DFT results

According to RPBE on r2SCAN geometries, Be migration by the vacancy mechanism in Ti5Si3 (P63/mcm) (on Ti's site, paired with a vacancy of Ti) (remark: not checked against measurements) has a binding energy of the solute–vacancy pair (positive values mean binding) of 0.07 eV.

According to RPBE on r2SCAN geometries, iron diffusing by the vacancy mechanism in niobium trialuminide (NbAl3) (I4/mmm, No. 139) (substituting for Al, as a complex with a vacant Al site) (remark: not checked against measurements) has a binding energy of the solute–vacancy pair (positive values mean binding) of -0.02 eV.

At the PBEsol on r2SCAN geometries level, yttrium diffusing by the vacancy mechanism in tantalum mononitride (TaN) (P-62m, No. 189) (substituting for Ta, as a complex with a vacant Ta site) (remark: not checked against measurements; may not be converged with the cell's size) shows a binding energy of the solute–vacancy pair (positive values mean binding) of -0.32 eV.

At the PBEsol on r2SCAN geometries level, indium diffusing by the vacancy mechanism in rhodium aluminide (RhAl) (Pm-3m, No. 221) (substituting for Al, as a complex with a vacant Al site) (remark: not checked against measurements) shows a binding energy of the solute–vacancy pair (positive values mean binding) of 0.17 eV.

At the RPBE on r2SCAN geometries level, beryllium diffusing by the vacancy mechanism in tantalum diboride (TaB2) (P6/mmm, No. 191) (substituting for Ta, as a complex with a vacant Ta site) (remark: not checked against measurements) shows a binding energy of the solute–vacancy pair (positive values mean binding) of 0.47 eV.

At the PBEsol on r2SCAN geometries level, Nb migration by the vacancy mechanism in HfN (Fm-3m) (on Hf's site, paired with a vacancy of Hf) (remark: not checked against measurements) shows a binding energy of the solute–vacancy pair (positive values mean binding) of 0.05 eV.

According to r2SCAN, zinc diffusing by the vacancy mechanism in rhodium monosilicide (RhSi) (Pnma, No. 62) (Si sublattice, paired with V_Si, lattice parameters b < a < c) (remark: not checked against measurements) has a binding energy of the solute–vacancy pair (positive values mean binding) of 0.17 eV.

At the optB86b-vdW on r2SCAN geometries level, Re migration by the vacancy mechanism in Ti2N (P42/mnm) (on Ti's site, paired with a vacancy of Ti) (remark: not checked against measurements) shows a binding energy of the solute–vacancy pair (positive values mean binding) of 0.35 eV.

According to optB86b-vdW on r2SCAN geometries, yttrium diffusing by the vacancy mechanism in AlTi2N (P63/mmc, No. 194) (substituting for Al, as a complex with a vacant Al site) (remark: not checked against measurements) has a binding energy of the solute–vacancy pair (positive values mean binding) of 0.40 eV.

According to PBEsol on r2SCAN geometries, Nb migration by the vacancy mechanism in Ni2Al3 (P-3m1) (on Al's site, paired with a vacancy of Al) (remark: not checked against measurements; a lower resting form in this method isn't counted; a structure wasn't relaxed in its final electronic state) has a binding energy of the solute–vacancy pair (positive values mean binding) of 0.40 eV.

According to r2SCAN, rhenium diffusing by the vacancy mechanism in titanium diboride (TiB2) (P6/mmm, No. 191) (substituting for Ti, as a complex with a vacant Ti site) (remark: not checked against measurements; may not be converged with the cell's size) has a binding energy of the solute–vacancy pair (positive values mean binding) of 0.81 eV.

At the optB86b-vdW on r2SCAN geometries level, Bi migration by the vacancy mechanism in ZrC (Fm-3m) (on Zr's site, paired with a vacancy of Zr) (remark: not checked against measurements) shows a binding energy of the solute–vacancy pair (positive values mean binding) of 3.36 eV.

According to optB86b-vdW on r2SCAN geometries, gold diffusing by the vacancy mechanism in niobium(IV) carbide (NbC) (Fm-3m, No. 225) (substituting for C, as a complex with a vacant C site) (remark: not checked against measurements) has a binding energy of the solute–vacancy pair (positive values mean binding) of 0.01 eV.

At the r2SCAN level, tantalum diffusing by the vacancy mechanism in purple gold (AuAl2) (Fm-3m, No. 225) (substituting for Al, as a complex with a vacant Al site) (remark: not checked against measurements) shows a binding energy of the solute–vacancy pair (positive values mean binding) of 0.33 eV.

At the r2SCAN level, potassium diffusing by the vacancy mechanism in iridium dioxide (IrO2) (P42/mnm, No. 136) (substituting for Ir, as a complex with a vacant Ir site) (remark: not checked against measurements; a structure wasn't relaxed in its final electronic state; the host rearranges differently round the pair and the lone vacancy) shows a binding energy of the solute–vacancy pair (positive values mean binding) of 0.79 eV.

According to RPBE on r2SCAN geometries, manganese diffusing by the vacancy mechanism in molybdenum hemicarbide (Mo2C) (Pbcn, No. 60) (substituting for Mo, with an Mo vacancy partner, cell setting a < c < b) (remark: not checked against measurements) has a binding energy of the solute–vacancy pair (positive values mean binding) of 0.18 eV.